Calculated properties

We ran HSE06 on wz-AlN:Be,Si with 16.7% Be and 16.7% Si as percentages of all cation sites (unstressed, disorder represented by a single Al32Be8Si8N48 quasirandom cell) (remark: the same calculation in r2SCAN+rVV10 missed its lab check) and found that its basal-plane high-frequency permittivity ε_∞,11, 3 ∥ c is 4.20 and its high-frequency dielectric constant parallel to the c axis is 4.38.
When wurtzite GaN with Mg on 16.7% of the cation sites and Zr on 16.7% of the cation sites ((0001) film at +2% biaxial strain, one quasi-random Ga32Mg8Zr8N48 cell) is calculated with r2SCAN+rVV10 (remark: this method missed its lab check), the basal-plane high-frequency permittivity ε_∞,11, 3 ∥ c is 5.85 and the high-frequency dielectric constant parallel to the c axis is 5.96.
When wurtzite Al0.75Sc0.25N with Si on 4.17% of the cation sites and C on 4.17% of the anion sites (stress-free, one quasi-random Al34Sc12Si2C2N46 cell) is calculated with LDA (remark: the same calculation in r2SCAN+rVV10 missed its lab check), the basal-plane high-frequency permittivity ε_∞,11, 3 ∥ c is 5.27 and the high-frequency dielectric constant parallel to the c axis is 5.58.
When wurtzite Al0.75Sc0.25N with titanium substituted on 12.5% of cation sites and a compensating cation-vacancy concentration of 4.17% of cation sites (unstressed, disorder represented by a single Al28Sc12Ti6N48 quasirandom cell) is calculated with HSE06 (remark: the same calculation in r2SCAN+rVV10 missed its lab check), the basal-plane high-frequency permittivity ε_∞,11, 3 ∥ c is 5.08 and the high-frequency dielectric constant parallel to the c axis is 5.39.
We ran r2SCAN on wurtzite AlN with B on 4.17% of the cation sites ((0001) film at +1% biaxial strain, one quasi-random Al46B2N48 cell) (remark: the same calculation in r2SCAN+rVV10 missed its lab check) and found that its basal-plane high-frequency permittivity ε_∞,11, 3 ∥ c is 4.25 and its high-frequency dielectric constant parallel to the c axis is 4.41.
When wz-AlN:Mg,W with 6.25% Mg and 2.08% W as percentages of all cation sites (unstressed, disorder represented by a single Al44Mg3WN48 quasirandom cell) is calculated with r2SCAN+rVV10 (remark: this method missed its lab check), the basal-plane high-frequency permittivity ε_∞,11, 3 ∥ c is 4.35 and the high-frequency dielectric constant parallel to the c axis is 4.62.
We ran PBEsol on wurtzite Al0.83Sc0.17N with La on 2.08% of the cation sites (stress-free, one quasi-random Al39Sc8LaN48 cell) (remark: the same calculation in r2SCAN+rVV10 missed its lab check) and found that its basal-plane high-frequency permittivity ε_∞,11, 3 ∥ c is 5.15 and its high-frequency dielectric constant parallel to the c axis is 5.36.
When wurtzite AlN with 8.33% In on the cation sublattice, the In atoms filling neighboring basal planes in turn (Al44In4N48 supercell, cell shape and volume relaxed to zero stress) is calculated with PBEsol (remark: the same calculation in r2SCAN+rVV10 missed its lab check), the basal-plane high-frequency permittivity ε_∞,11, 3 ∥ c is 4.76 and the high-frequency dielectric constant parallel to the c axis is 5.01.
When wz-GaN:Mg,Hf with 25% Mg and 25% Hf as percentages of all cation sites (unstressed, disorder represented by a single Ga24Mg12Hf12N48 quasirandom cell) is calculated with LDA (remark: the same calculation in r2SCAN+rVV10 missed its lab check), the basal-plane high-frequency permittivity ε_∞,11, 3 ∥ c is 6.02 and the high-frequency dielectric constant parallel to the c axis is 6.28.
When wz-AlN:Mg,V with 25% Mg and 12.5% V as percentages of all cation sites (unstressed, disorder represented by a single Al30Mg12V6N48 quasirandom cell) is calculated with r2SCAN+rVV10 (remark: this method missed its lab check; the gap is narrow, which makes responses unsure), the basal-plane high-frequency permittivity ε_∞,11, 3 ∥ c is 5.31 and the high-frequency dielectric constant parallel to the c axis is 5.98.
When wurtzite Zn0.67Mg0.33O with Ca on 4.17% of the cation sites (stress-free, one quasi-random Zn30Mg16Ca2O48 cell) is calculated with PBEsol (remark: the same calculation in r2SCAN+rVV10 missed its lab check), the basal-plane high-frequency permittivity ε_∞,11, 3 ∥ c is 4.03 and the high-frequency dielectric constant parallel to the c axis is 4.12.
We ran LDA on wurtzite GaN with Sc on 25% of the cation sites (stress-free, one quasi-random Ga36Sc12N48 cell) (remark: the same calculation in r2SCAN+rVV10 missed its lab check) and found that its basal-plane high-frequency permittivity ε_∞,11, 3 ∥ c is 6.04 and its high-frequency dielectric constant parallel to the c axis is 6.23.